DFT results

Calculations on a neutral Zn-on-S antisite (next to 1 Cd and 3 Zn) in CdZn3S2Te2 [Pm] (32-atom cell, from the pure elements) with PBEsol yield a formation energy of 3.68 eV.

With PBEsol, we obtain for a neutral missing scandium atom (site 1 of 2) in Sc$_2$HfTaC$_4$ [P2/m, monoclinic] (32 atoms/cell) a density of states within about 0.4 eV of the Fermi level of 0.388 states/eV per atom.

Calculations on tantalum on the scandium site in ScAg$_2$Sb [P4/mmm, tetragonal] (on 1 of 8 sublattice sites) with r²SCAN yield a density of states within about 0.4 eV of the Fermi level of 0.321 states/eV per atom.

With r2SCAN+D3(BJ), we obtain for Ti3VC2P2 [P3m1] a density of states within about 0.4 eV of the Fermi level of 0.430 states/eV per atom.

With LDA, we obtain for Pb substituting for Al (site 2 of 3) in InAl3B2As6 [P1] (1 in 6) (remark: doubtful: it includes the strain energy of another functional's geometry) a substitution energy of 2.18 eV.

Calculations on Cd$_8$TeSe$_4$S$_3$ [Cm, monoclinic] with r²SCAN yield a hole mass (harmonic mean over directions) of 0.312 m_e and an energy of mixing from Cd2SeS and Cd2TeSe in the Pmc21 structure of 11.41 meV/atom.

Calculations on a neutral missing gold atom in TiAu$_4$Zn$_3$ [P4/mmm, tetragonal] (32 atoms/cell) with HSEsol yield a density of states within about 0.4 eV of the Fermi level of 0.389 states/eV per atom.

With LDA, we obtain for nitrogen on the carbon site (next to 3 Nb and 1 Si) in TaNb$_2$SiC$_4$ [P3m1, trigonal] (on 1 of 16 sublattice sites) a density of states within about 0.4 eV of the Fermi level of 0.435 states/eV per atom.

Calculations on W7Ni6 [R-3m] with PBEsol yield a formation energy of -0.03 eV per atom.

With PET-OMat-S (machine-learned potential), we obtain for Be4Si4SbNAs6 [P1] a transverse speed of sound in a polycrystal of 3.587 km/s and an elastic Debye temperature of 448.3 K.

Calculations on a sheet of ZrSnS$_4$ [Pmn2$_1$, orthorhombic] (2-layer slab) with LDA yield a calculated smallest direct gap of 0.635 eV.

With PET-OMAD-S (machine-learned potential), we obtain for Y$_4$AuCu$_2$Zn [R-3m, rhombohedral] an elastic constant C44 of 30.50 GPa, a Poisson's ratio (Hill average) of 0.311, a longitudinal speed of sound in a polycrystal of 4.011 km/s, a transverse speed of sound in a polycrystal of 2.102 km/s and an elastic Debye temperature of 253.0 K.